Calculated properties

the reaction Rh(cod)(Cp)* → Rh(cyclo[CH2CH2CHCHCH2CHCHCH])(Cp)* + H* on Rh(111) precovered with 7.6 CO per nm² (1.57 nm² cell, cod: 1,5-cyclooctadiene) was studied in RPBE//rev-vdW-DF2 (remark: the barrier may be too high, as the path starts above the reactants' lowest state; the reactant is unbound in this method, so this means little), where its activation barrier from the adsorbed reactant equals 0.69 eV.
the reaction Co(CH3C(O)CC(CH3)O)* → Co* + CH3C(O)CC(CH3)O* on Co/Si-terminated CoSi2(110) was studied in rev-vdW-DF2 (remark: this method puts whole depositions too far uphill; the surface itself rearranges), where its reaction energy (each species adsorbed separately) equals -0.48 eV.
Ca on Ga's site with added H near the interface of Si3N4 on the polar faces of GaN (3.0 Å deep in GaN, interface 1, Ga-face (0001) GaN/Si$_3$N$_4$) was studied in HSE06 (remark: one site in one model; its depth differs with its charge), where its net spin moment (charge state 0) equals 0.00 μB.
The v$_{Ga}$–B$_{Ga}$ pair in zinc-blende gallium(III) arsenide (charge -1, spin 1, about Cs symmetry, nucleus: As with 1 B at 2.16 Å and 3 Ga at 2.49 Å, 3.56 Å from the atom with the most spin) was studied in PBEsol on HSE06 geometries, where its quadrupole coupling eQVzz/h of ⁷⁵As equals 24.1 MHz and its net spin on the atom (in its Voronoi cell) equals 0.025 electrons.
Within DD-r²SCAN, Y on Ca's site in CaF2 in Fm-3m (net spin 1 μB at charge 0 and 0 μB at charge -1, in a metastable form at charge -1) (remark: one charge is never the lowest (negative U); from an extrapolated curve; such values missed their lab check) is found to have a relaxation energy (charge -1, from the geometry of charge 0) of 1.44 eV and a Huang Rhys factor (charge -1, from the geometry of charge 0) of 33.
Within DLPNO-CCSD(T)/CBS//B3LYP-D4 plus ωB97M-V/SMD solvation with no outer waters and a literature proton hydration energy, the formation of the [Pb(C$_4$H$_3$O$_6$)(H$_2$O)]⁻ anion by H⁺ release from aqueous [Pb(C$_4$H$_4$O$_6$)(H$_2$O)] (ligand, in any protonation state: L-tartrate) (remark: the same calculation in ωB97M-V/SMD missed its lab check; the method's mean absolute error on like measurements is 4.4 log units) is found to have a pKa at 25 °C of 8.8.
Zn(C$_2$H$_5$)$_2$* → Zn(C$_2$H$_5$)* + C$_2$H$_5$* on Ru(0001) with 4.9 C$_2$H$_5$/nm² preadsorbed (1.02 nm² of surface per periodic cell) was studied in harmonic transition-state theory on rev-vdW-DF2 (remark: this method missed its lab check on clean surfaces' barriers; the layer has a lower arrangement that the search missed; the search may have missed a lower arrangement of the layer; no saddle, as the path falls straight to the products; may be too fast, as any rise to the separated fragments isn't counted), where its log10 of the reaction probability per collision from the gas (300 °C, if the layer doesn't block it) equals 0.0.
Potassium diffusion by exchange with a vacancy in molybdenum phosphide (MoP) in P$\bar{6}$m2, no. 187 (Mo-site substitutional–vacancy pair, vacancy also on the Mo site) was studied in r2SCAN (remark: a structure wasn't relaxed in its final electronic state), where its Bader charge of K (in the lowest state) equals 0.58 e, its magnetic moment of K (in the lowest state) equals 0 μB, its relaxation volume (in the lowest state) equals 12.9 Å³, its shortest K-P distance (in the lowest state) equals 2.59 Å and its shortest K-Mo distance (in the lowest state) equals 3.21 Å.
A suspended (110)-oriented film, 4.03 nm in thickness, of intermetallic OsAl in Pm$\bar{3}$m, no. 221 (19-layer slab) was studied in RPBE on rescaled r²SCAN geometries, where its density of states at the Fermi level equals 0.730 states/(eV atom).
Within r2SCAN, an O atom (bonded to 1 In, 1 Ga and 2 Zn; 2.94 Å from the defect) at an O vacancy holding one H (charge -1; as H on metal; the missing O was bonded to 1 In, 2 Ga and 1 Zn; nearest metals In at 1.6 Å, Ga at 2.0 Å, Ga at 2.1 Å, Zn at 2.7 Å and Ga at 3.5 Å) in amorphous oxide with a metal composition of In:Ga:Zn = 2:3:1 (remark: such values missed their lab check; a learned potential made the glass; it may ionize in a larger cell; metals trap two of the electrons, and in HSE06 such forms are almost never as stable as charge +1) is found to have a quadrupole coupling C_Q of ¹⁷O of -1.00 MHz and a field-gradient asymmetry η of 0.78.
Within rev-vdW-DF2, the band of the Si-O stretch of OH bonded to Si (mixed with the bend of OH bonded to Si; motion of the slab's own bonds; the higher in wavenumber of 2 such; one mode per cell) at the reacting site after the step O-SiMe3* + MoO2Cl2 → O-MoO2Cl* + SiMe3Cl (earlier: SiMe3(NMe2) binds at O-H and loses NMe2 as HNMe2) on SiO$_2$(101) (α-cristobalite, 4.9 single silanols/nm²) (cell covering 1.6 square nanometres) (remark: the product may have lower forms) is found to have a mean length of the stretching bonds of 1.628 Å.
Within r²SCAN+rVV10, sphalerite-type AlN with Zn and W occupying 12.5% and 4.17% of the cation sublattice, respectively (zero stress, one Al$_{40}$Zn$_6$W$_2$N$_{48}$ special quasirandom structure (SQS)) (remark: not checked against measurements) is found to have an energy relative to the wurtzite phase of 27.3 meV per formula unit.
Within HSE06, the Pt$_{Si}$ defect in 4H-silicon carbide (4H polytype, charge +1, spin 1/2, on the hexagonal site of Si, about Cs symmetry, nucleus: C with 4 Si at 1.87 to 1.89 Å, 4.77 Å from the atom with the most spin, mean of 2 alike) is found to have a principal ¹³C hyperfine value (smallest in size) of 10.6 MHz, a principal ¹³C hyperfine value (middle in size) of 10.7 MHz, a principal ¹³C hyperfine value (largest in size) of 16.4 MHz and a core-polarization part of the isotropic ¹³C hyperfine coupling of -1.78 MHz.
Within r²SCAN on r²SCAN+rVV10 geometries, intact adsorbed CF2 on OH-terminated amorphous HfO$_2$ (6.7 OH nm⁻²) (adsorbate coverage of 0.84 per nm²) (remark: one small patch, and a learned potential made the glass; partly dissociated, with a bond stretched by over 18%; at best metastable, as a reacted form is lower; a bond of the surface opens) is found to have a shift of the vacuum level by the adsorbate (relative to the adsorbate-free surface) of 0.31 eV.
Within r2SCAN, an O atom (neighbours Ga at 1.81 Å (which has 3 O), Zn at 1.93 Å (4 O), Zn at 1.98 Å (4 O); 2.87 Å from the defect) at an O vacancy holding one H (charge +1; as H on metal; the missing O was bonded to 1 Ga and 3 Zn; nearest metals Zn at 1.9 Å, Ga at 2.0 Å, Zn at 2.0 Å, Zn at 2.4 Å and Zn at 3.1 Å) in amorphous Ga-Zn oxide (Ga:Zn = 1:5) (remark: such values missed their lab check; a learned potential made the glass) is found to have a quadrupole coupling C_Q of ¹⁷O of 5.08 MHz and a field-gradient asymmetry η of 0.13.
intermetallic Ru$_2$Al$_3$ in I4/mmm, no. 139 (Os$_2$Al$_3$ prototype, fully relaxed shear in the (010)[100] slip system) was studied in r2SCAN (remark: past the first instability in r2SCAN), where its strain normal to the plane (at 24.5% shear strain) equals 3.3 %, its strain normal to the plane (at 28% shear strain) equals 4.6 %, its strain normal to the plane (at 31.5% shear strain) equals 6.3 %, its strain normal to the plane (at 32.4% shear strain) equals 7.2 %, its strain normal to the plane (at 33.2% shear strain) equals 7.7 % and its strain normal to the plane (at 34.1% shear strain) equals 8.8 %.